{"formula": "hexagonal tungsten dinitride", "sg": "P6422, No. 181", "case": "vanadium replacing tungsten", "xc": "the study of a defect (r2SCAN, against HSE06's band edges)", "defect formation energy at mid-gap under the most favorable growth conditions [eV]": 1.72}
{"formula": "monoclinic Lu2Mo4O15", "sg": "P21/c, No. 14", "case": "sulfur interstitial", "xc": "the study of a defect (r2SCAN, against HSE06's band edges)", "defect formation energy at mid-gap under the most favorable growth conditions [eV]": 3.11, "formation energy of the interstitial with the Fermi level at midgap, referenced to the pure element [eV]": 1.84}
{"formula": "Te3SeO8", "sg": "P-1", "case": "Co on Se's site", "xc": "the study of a defect (r2SCAN+rVV10, against HSE06's band edges)", "defect formation energy at mid-gap under the most favorable growth conditions [eV]": 2.12}
{"formula": "tetragonal AgCuHgSiSe4", "sg": "I-4, No. 82", "case": "antimony replacing selenium", "xc": "the study of a defect (r2SCAN, against HSE06's band edges)", "defect formation energy at mid-gap under the most favorable growth conditions [eV]": 0.91}
{"formula": "tetragonal Cd2TeSe", "sg": "P-4m2, No. 115", "case": "arsenic replacing tellurium", "xc": "the study of a defect (r2SCAN+rVV10, against HSE06's band edges)", "defect formation energy at mid-gap under the most favorable growth conditions [eV]": 0.66}
{"formula": "B20 ruthenium monosilicide", "case": "hydrogen interstitial", "xc": "the study of a defect (r2SCAN, against HSE06's band edges)", "defect formation energy at mid-gap under the most favorable growth conditions [eV]": 1.48}
{"formula": "tetragonal Al2AsP", "sg": "P-4m2, No. 115", "case": "krypton interstitial", "xc": "the study of a defect (r2SCAN, against HSE06's band edges)", "defect formation energy at mid-gap under the most favorable growth conditions [eV]": 6.65, "formation energy of the interstitial with the Fermi level at midgap, referenced to the pure element [eV]": 6.65}
{"formula": "monoclinic Cu2CdSnSe3S", "sg": "Cm, No. 8", "case": "hydrogen interstitial", "xc": "the study of a defect (r2SCAN, against HSE06's band edges)", "defect formation energy at mid-gap under the most favorable growth conditions [eV]": 1.30}
{"formula": "tetragonal MgGaAlO4", "sg": "P4122, No. 91", "case": "gallium self-interstitial", "xc": "the study of a defect (r2SCAN, against HSE06's band edges)", "defect formation energy at mid-gap under the most favorable growth conditions [eV]": 3.44, "formation energy of the interstitial with the Fermi level at midgap, referenced to the pure element [eV]": 3.44}
{"formula": "columbite magnesium niobate", "case": "manganese replacing magnesium", "xc": "the study of a defect (r2SCAN, against HSE06's band edges)", "defect formation energy at mid-gap under the most favorable growth conditions [eV]": -0.32}
{"formula": "trigonal CaBi2O6", "sg": "P-31m, No. 162", "case": "copper interstitial", "xc": "the study of a defect (r2SCAN, against HSE06's band edges)", "defect formation energy at mid-gap under the most favorable growth conditions [eV]": -0.01, "formation energy of the interstitial with the Fermi level at midgap, referenced to the pure element [eV]": -1.80}
{"formula": "tetragonal CdBe4Te5", "sg": "I-4m2, No. 119", "case": "copper replacing cadmium", "xc": "the study of a defect (r2SCAN+rVV10, against HSE06's band edges, with one trapped carrier's self-interaction removed)", "defect formation energy at mid-gap under the most favorable growth conditions [eV]": -0.60}
{"formula": "orthorhombic Bi2ZrO5", "sg": "Pnma, No. 62", "case": "nitrogen replacing oxygen", "xc": "the study of a defect (r2SCAN, against HSE06's band edges)", "defect formation energy at mid-gap under the most favorable growth conditions [eV]": 2.90}
{"formula": "Ag2HgGeTe2Se2", "sg": "C2", "case": "interstitial Ga", "xc": "the study of a defect (r2SCAN+rVV10, against HSE06's band edges)", "defect formation energy at mid-gap under the most favorable growth conditions [eV]": 1.85, "formation energy of the interstitial with the Fermi level at midgap, referenced to the pure element [eV]": 0.61}
{"formula": "Ba2Y2O5", "sg": "C2/m", "case": "interstitial Be", "xc": "the study of a defect (r2SCAN, against HSE06's band edges)", "defect formation energy at mid-gap under the most favorable growth conditions [eV]": -0.94, "formation energy of the interstitial with the Fermi level at midgap, referenced to the pure element [eV]": -1.78}
{"formula": "zinc-blende aluminium phosphide", "case": "nitrogen interstitial", "xc": "the study of a defect (r2SCAN, against HSE06's band edges)", "defect formation energy at mid-gap under the most favorable growth conditions [eV]": 3.26, "formation energy of the interstitial with the Fermi level at midgap, referenced to the pure element [eV]": 1.49}